r2SCAN gives Cl4CoCs5F4 (Cmmm, #65) (remark: the magnetic order is undecided) a magnetization M of 0.29 μB/atom.
r²SCAN+rVV10 gives SrCu2O3 (I41/amd) a magnetization M of 0.00 μB/atom.
r²SCANh gives Cd2Hf3O8 (C2/m, #12) a magnetization M of 0.00 μB/atom.
r2SCAN predicts that BeEuP (P-6m2, #187) has a magnetization M of 2.53 μB/atom.
r2SCAN gives LiNa4 (R-3m, #166) a magnetization M of 0.00 μB/atom.
r2SCAN predicts that InIr2Sr2 (C2/c, #15) has a magnetization M of 0.00 μB/atom.
r²SCAN+rVV10 predicts that monoclinic yttrium(III) oxide (C2/m, #12) has a magnetization M of 0.00 μB/atom.
r2SCAN gives H2Ni2Th (P6/mmm, #191) a magnetization M of 0.00 μB/atom.